{"formula": "RbNbO3", "sg": "P4mm", "xc": "r²SCAN", "ρ [g/cm^3]": 4.63, "energy relative to competing phases [meV atom⁻¹]": 20, "E_coh [eV/atom]": 5.83}
{"formula": "CuTi2MoO6", "sg": "P2_1/c", "xc": "r²SCAN+U", "ρ [g/cm^3]": 5.15, "energy relative to competing phases [meV atom⁻¹]": 101, "Fermi-level density of states [per eV per atom]": 0.07}